DFT results

HSE06 run on LiHg2GaTe4 in I-4 finished: formation energy = -0.51 eV/atom
PBEsol run on mercury(II) tungstate in I41/a finished: formation energy = -1.52 eV/atom; vs expt.: HgWO4 (C2/c): formation enthalpy -937 kJ/mol (298 K)
RPA@r2SCAN run on Na2LaInSe4 in P2/m (remark: doubtful: it includes the strain energy of another functional's geometry) finished: formation energy = -1.43 eV/atom
HSE06 run on Hg3STe2 in Imm2 (remark: doubtful: it includes the strain energy of another functional's geometry) finished: formation energy = -0.23 eV/atom
r2SCAN-L run on ordered Ag2Sn0.5Ge0.5SeTe2 in Cm (remark: doubtful: it includes the strain energy of another functional's geometry) finished: formation energy = -0.14 eV/atom
optB88-vdW run on InAl3STe5 in Cm finished: formation energy = -0.55 eV/atom
PET-OMat-S (machine-learned potential) run on Sn2Pt3SSe9 in Cm (remark: doubtful: it includes the strain energy of another functional's geometry) finished: formation energy = -0.38 eV/atom
MS1 run on ordered Mo2.5W0.5Ru2 in P4/mmm (remark: doubtful: it includes the strain energy of another functional's geometry) finished: formation energy = 0.25 eV/atom
r²SCAN run on TlSe-type In0.5Ga0.5Se in I4/mcm, relaxed from I4cm finished: formation energy = -0.63 eV/atom
PBEsol run on TaVCo in P4/nbm finished: formation energy = -0.15 eV/atom
PBEsol run on Mg6S3Se2Te in R3m finished: formation energy = -1.22 eV/atom
WC run on TaZn in P4/nmm (remark: doubtful: it includes the strain energy of another functional's geometry) finished: formation energy = 0.18 eV/atom